Computed values

1. orthorhombic Gd3Ir (space group Pnma, orthorhombic), (100) surface plane, terminated by 2 Gd over Ir: DFT (r2SCAN) m_loc of the uppermost Gd sites 7.22 Bohr magnetons
2. orthorhombic Ta6Mo5Mn (space group Immm, orthorhombic), (101) surface plane, terminated by half a plane of MoMn over 2 Ta: DFT (r2SCAN) m_loc of the uppermost Mn sites 4.10 Bohr magnetons
3. cobalt orthoborate kotoite, (011) surface plane, terminated by O over CoO: r2SCAN+U m_loc of the uppermost Co sites 2.51 Bohr magnetons
4. orthorhombic GdAl (space group Cmcm, orthorhombic), (110) surface plane, terminated by half a plane of Gd over half a plane of Gd and Al: DFT (r2SCAN) m_loc of the uppermost Gd sites 7.55 Bohr magnetons
5. cubic Ni8N (space group Fm-3m, cubic), (110) surface plane, terminated by half a plane of Ni over Ni4N: DFT (r2SCAN) m_loc of the uppermost Ni sites 0.91 Bohr magnetons
6. Fe5Al2Si (space group I4/mmm), (100) surface, ending in Fe5Al2Si over Fe5Al2Si: DFT (r2SCAN) m_loc of the uppermost Fe sites 2.68 Bohr magnetons
7. tetragonal YCr2Si2 (space group I4/mmm, tetragonal), (103) surface plane, terminated by Cr over Si: DFT (r2SCAN) m_loc of the uppermost Cr sites 3.39 Bohr magnetons
8. hexagonal Nb3VS6 (space group P6322, hexagonal), (0001) surface plane, terminated by half a plane of V over 3 S: DFT (r2SCAN) m_loc of the uppermost V sites 2.26 Bohr magnetons
9. triclinic C2H8Br3CuNO (space group P-1, triclinic), (001) surface plane, terminated by Br over H and Cu: r2SCAN+rVV10 m_loc of the uppermost Cu sites 0.50 Bohr magnetons
10. rhombohedral NiPt2Ag (space group R-3m, rhombohedral), (10-11) surface plane, terminated by half a plane of Ag over Pt: DFT (r2SCAN) m_loc of the uppermost Ni sites 1.21 Bohr magnetons
11. monoclinic BaMnP2O7 (space group P21/c, monoclinic), (010) surface plane, terminated by P over O: r2SCAN+U m_loc of the uppermost Mn sites 4.14 Bohr magnetons
12. cubic YbRh (space group Pm-3m, cubic), (110) surface plane, terminated by YbRh over YbRh: DFT (r2SCAN) m_loc of the uppermost Yb sites 0.39 Bohr magnetons